Calculated properties

A Ga atom (bonded to 5 O; to 4 O without the defect; 2.77 Å from the defect) at interstitial H (charge -1; as a hydroxyl; nearest metals Ga at 2.2 Å, In at 2.5 Å, Zn at 2.6 Å, Ga at 2.7 Å and Ga at 2.8 Å) in a-InGaZnO₄ cooled at a rate of 3 × 10¹² K/s was studied in DFT-r2SCAN (remark: not checked against measurements; a learned potential made the glass; it may ionize in a larger cell; metals trap two of the electrons, and in HSE06 such forms are almost never as stable as charge +1; includes a lasting rearrangement of the glass; without the cell's charged background, about 0.2 eV higher per unit of positive charge; with the core hole its sign may differ), where its initial-state Ga 1s binding-energy shift (relative to its element's mean in the defect-free film) equals -0.05 eV and its initial-state Ga 1s binding-energy shift (relative to the same atom without the defect) equals 0.16 eV.